- CN* dissociation to C* and N* on the Rh(111) surface in the presence of preadsorbed nitrogen (6.0 atoms/nm²), slab cell with a surface area of 1.01 nm²: rev-vdW-DF2 (remark: not checked against measurements; the layer rearranges into a lower form than its reference; the layer has a lower arrangement that the search missed) reaction energy relative to isolated adsorbed species, without coadsorbate interactions 0.62 eV
- SiO2 (amorphous, 4.1 surface OH per nm²), O atom (in C4H11OSi; bonded to C and Si; accepting an H bond from O) of the adsorbed product of the step O-H* + SiMe3(OEt) → O-SiMe2(OEt)* + CH4, adsorbed at a surface density of 0.69 × 10¹⁴ per cm²: r²SCAN on r²SCAN+rVV10 geometries (remark: one small patch, and a learned potential made the glass; the surface is metastable, as it has a lower form; the product may have lower forms) net Bader charge of the oxygen atom in the ground state -1.39 e, O Bader charge (core-hole state, incl. hole charge) -0.80 e, change in adsorbate Bader electron population from the ground state to the core-hole state (overestimates electron transfer) 0.11
- amorphous In-Zn oxide (In:Zn = 5:1), O atom (bonded to 3 In at 2.09 to 2.16 Å), defect-free, quenched sample 2: DFT-r2SCAN (remark: such values missed their lab check; a learned potential made the glass) ¹⁷O C_Q -1.87 MHz, quadrupolar asymmetry parameter ηQ 0.84
- gas-phase reaction InH2Me → InH2 + Me: ωB97M-V//PBE0-D3(BJ) (remark: not checked against measurements) bond dissociation enthalpy, ΔH_298 272.5 kJ/mol, reaction free energy at 298 K and 1 bar 231 kJ/mol, reaction free energy at 500 K and 1 bar 202 kJ/mol, reaction free energy at 700 K and 1 bar 173 kJ/mol
- MgO, bromine dopant on an oxygen site, +1 charge state, 1 × 10²⁰ defects per cm³, excluding phonon scattering by free carriers: r²SCAN + T-matrix and Boltzmann transport (remark: this method missed its lab check on dopants that give free carriers) lattice thermal conductivity κL at room temperature in the mass-only approximation for defect scattering 44.6 W m-1 K-1
- the gas-phase abstraction Pt(CH3)2(CO)2 + H → Pt(CH2)(CH3)(CO)2 + H2: CCSD(T)//ωB97X-D3(BJ) (remark: the same calculation in ωB97M-V missed its lab check on transition metals' reaction enthalpies) H(products) − H(reactants) at 298 K -28.0 kJ/mol
- Ta (#229), freestanding 0.67 nm (111) film, number of atomic layers N = 7: PBEsol on rescaled r²SCAN geometries (remark: not checked against measurements) formation energy per atom relative to the parent bulk crystal at 0 K 1.014 eV per atom, excess energy per unit nominal surface area at 0 K 3.05 J/m^2
- RuCp2 adsorbed on β-Si3N4(0001) with 6.0 OH and 6.0 NH per nm², 0.67 intact molecules per nm²: HSE06-D3//r²SCAN+rVV10 (remark: not checked against measurements; the surface is metastable, as it has a lower form) Ead (negative values indicate attraction to the surface) -0.67 eV